Calculated properties

gaseous RhOI (name: iodooxorhodium) was studied in PBE0-D3(BJ)//ωB97X-D3(BJ) (remark: the singlet is spin-contaminated, so the true gap is probably about twice this), where its electronic energy of the singlet relative to the triplet equals 0.26 eV.

Within B2GP-PLYP-D3(BJ)//ωB97X-D3(BJ), gaseous WCl3Br (name: bromotrichlorotungsten) (remark: the singlet is spin-contaminated, so the true gap is probably about twice this) is found to have an electronic energy of the singlet relative to the triplet of 0.32 eV.

gaseous Ni(OH)(acac) (name: (acetylacetonato)(hydroxo)nickel) was studied in B2GP-PLYP-D3(BJ)//ωB97X-D3(BJ) (remark: the singlet is spin-contaminated, so the true gap may differ much), where its electronic energy of the singlet relative to the triplet equals 0.50 eV.

gaseous Ni(NH2)2 (name: diamidonickel) was studied in ωB97M-V//ωB97X-D3(BJ) (remark: the singlet is spin-contaminated, so the true gap may differ much), where its electronic energy of the singlet relative to the triplet equals 0.29 eV.

gaseous B(PH3)⁻ (triplet, anion of: (phosphine)boron) was studied in PBE0-D3(BJ)//ωB97X-D3(BJ) (remark: the singlet is spin-contaminated, so the true gap is probably about twice this), where its electronic energy of the singlet relative to the triplet equals 0.20 eV.

Within r2SCAN-D4//ωB97X-D3(BJ), gaseous SbBr2⁻ (triplet, anion of: antimony dibromide) (remark: a ground state's spin is unsure) is found to have an electronic energy of the singlet relative to the triplet of 0.16 eV.

Within ωB97M-V//ωB97X-D3(BJ), gaseous WBr5⁻ (triplet, anion of: tungsten pentabromide) (remark: the singlet is spin-contaminated, so the true gap is probably about twice this) is found to have an electronic energy of the singlet relative to the triplet of 0.34 eV.

Within r2SCAN-D4//ωB97X-D3(BJ), gaseous HfEt⁻ (triplet, anion of: ethylhafnium) (remark: the singlet is spin-contaminated, so the true gap is probably about twice this; more diffuse functions might bind the anion more; the ion is at best metastable) is found to have an electronic energy of the singlet relative to the triplet of 0.06 eV.

gaseous TeH⁺ (triplet, cation of: tellurium monohydride) was studied in PBE0-D3(BJ)//ωB97X-D3(BJ) (remark: the singlet is spin-contaminated, so the true gap is probably about twice this), where its electronic energy of the singlet relative to the triplet equals 0.39 eV.

gaseous CrOBr2 (name: dibromooxochromium) was studied in PBE0-D3(BJ)//ωB97X-D3(BJ) (remark: the singlet is spin-contaminated, so the true gap is probably about twice this), where its electronic energy of the singlet relative to the triplet equals 0.42 eV.

gaseous Te(OH)⁺ (triplet, cation of: hydroxotellurium) was studied in B2GP-PLYP-D3(BJ)//ωB97X-D3(BJ) (remark: the singlet is spin-contaminated, so the true gap is probably about twice this), where its electronic energy of the singlet relative to the triplet equals 0.32 eV.

Within ωB97M-V//ωB97X-D3(BJ), gaseous Ni(EtCp)2 (name: bis(ethylcyclopentadienyl)nickel) (remark: the singlet is spin-contaminated, so the true gap is probably about twice this) is found to have an electronic energy of the singlet relative to the triplet of 0.44 eV.

Within r2SCAN-D4//ωB97X-D3(BJ), gaseous Mo(NtBu)Me2 (name: (tert-butylimido)dimethylmolybdenum) (remark: the singlet is spin-contaminated, so the true gap may differ much) is found to have an electronic energy of the singlet relative to the triplet of 0.27 eV.

Within B2GP-PLYP-D3(BJ)//ωB97X-D3(BJ), gaseous MoBr(CO)2⁻ (triplet, anion of: bromodicarbonylmolybdenum) (remark: the singlet is spin-contaminated, so the true gap may differ much) is found to have an electronic energy of the singlet relative to the triplet of 0.13 eV.

Within PBE0-D3(BJ)//ωB97X-D3(BJ), gaseous MoF4 (name: molybdenum tetrafluoride) (remark: the singlet is spin-contaminated, so the true gap is probably about twice this) is found to have an electronic energy of the singlet relative to the triplet of 0.41 eV.

gaseous TaOI2⁻ (triplet, anion of: diiodooxotantalum) was studied in B2GP-PLYP-D3(BJ)//ωB97X-D3(BJ) (remark: the singlet is spin-contaminated, so the true gap may differ much; a ground state's spin is unsure), where its electronic energy of the singlet relative to the triplet equals 0.02 eV.